DFT-r2SCAN predicts that the bound Br–vacancy pair, with the vacancy on the C site, in tungsten carbide (WC) (space group P-6m2) (Br coordinated by 6 W and 8 C) (remark: not checked against measurements; the small cell strains the interstitial, raising its energy) has an interstitial Br–vacancy binding energy without zero-point correction (positive = attractive) of 7.57 eV and an interstitial Br–vacancy binding energy including zero-point energy (positive = attractive) of 7.56 eV.

r2SCAN on HSE06 geometries gives Al on Hf's site next to Y on Hf's site in monoclinic HfO2 (space group P21/c) (charge -1, spin 1/2, about C1 symmetry, nucleus: Y with 7 O at 2.14 to 2.53 Å, part of the defect, 2.53 Å from the atom with the most spin) (remark: this charge is never the stable one; the isotropic part lacks core polarization) a ⁸⁹Y isotropic hyperfine coupling constant of -10.5 MHz and an axial component b of the ⁸⁹Y hyperfine tensor (where A∥ = a + 2b) of -2.33 MHz.

r2SCAN+rVV10 predicts that the etch step (*O)SiF3 + CF3(g) → *O• + SiF3(CF3)(g) (CF3• breaking the last Si-O back bond, from the Si side; once the site has reacted with 1 HF) on amorphous SiO2 with 4.1 F per nm² (at a site where one Si atom starts bonded to F at 1.56, F at 1.56, F at 1.57, O at 1.60 Å, 1.45 nm² cell) (remark: one patch of a glass that a learned potential made; one site of one small amorphous model; the surface is metastable, as it has a lower form) has a Si-C separation at the saddle point (bond formed in the reaction) of 1.97 Å, a Si-O separation at the saddle point (bond broken in the reaction) of 2.26 Å and a lower bound on the imaginary frequency of the transition state of 186 cm^-1.

rev-vdW-DF2 predicts that the reaction Ir(Me-amd)(CO)2* → Ir(Me-amd)(CO)* + CO* on Ir(111) precovered with 6.2 CH3 per nm² (1.61 nm² cell, Me-amd: N,N'-dimethylacetamidinate) has an Ir-C separation at the saddle point for the dissociating bond of 2.87 Å, an imaginary frequency of the transition state (magnitude, rigid slab) of 182 cm^-1, a net adsorbate charge at the transition state from Bader analysis of -0.01 e and a ZPVE correction to the forward barrier height of -0.03 eV.